cubic CrZn₁₂ (space group Im-3, No. 204) by PBEsol+SOC (remark: not the ground state) => DOS near EF (about ±0.4 eV) 0.418 states/eV per atom, largest local magnetic moment (spin contribution) 2.668 Bohr magnetons, highest atom-resolved orbital moment mL in absolute value 0.031 Bohr magnetons
trigonal VMo₃S₇Se (space group P3m1, No. 156), constrained to the NbMo₃S₇Se lattice by r²SCAN+D3(BJ) => DOS near EF (about ±0.4 eV) 0.117 states/eV per atom, spin polarization around the Fermi energy -36.02 %, polycrystalline shear modulus in the Voigt-Reuss-Hill approximation 35.34 GPa, Hill-averaged Young's modulus 85.58 GPa, stiffness matrix element C11 195.2 GPa, stiffness matrix element C12 49.65 GPa
orthorhombic MoNbS₄ (space group Pmmn, No. 59) by LDA => DOS near EF (about ±0.4 eV) 0.541 states/eV per atom
monoclinic HfTi₃Se₈ (space group C2/m, No. 12), under an applied pressure of 0.5 GPa by vdW-DF2 => DOS near EF (about ±0.4 eV) 0.291 states/eV per atom
tetragonal Mn₇Pd₉ (space group I4/mmm, No. 139), under an applied pressure of 3 GPa by r2SCAN (remark: not the ground state) => DOS near EF (about ±0.4 eV) 0.314 states/eV per atom, spin polarization around the Fermi energy -20.14 %, largest local magnetic moment (spin contribution) 4.168 Bohr magnetons
cubic FeIn₁₂ (space group Im-3, No. 204) by r2SCAN => DOS near EF (about ±0.4 eV) 0.452 states/eV per atom, spin polarization around the Fermi energy -11.23 %, largest local magnetic moment (spin contribution) 2.988 Bohr magnetons
orthorhombic Cs₃RbIr₂Cl₂Br₁₀ (space group Pmm2, No. 25), under an applied pressure of 8 GPa by LDA => DOS near EF (about ±0.4 eV) 0.664 states/eV per atom
orthorhombic MgMn₂O₄ (space group Cmcm, No. 63) by r2SCAN => DOS near EF (about ±0.4 eV) 0.218 states/eV per atom, spin polarization around the Fermi energy 90.37 %, largest local magnetic moment (spin contribution) 3.790 Bohr magnetons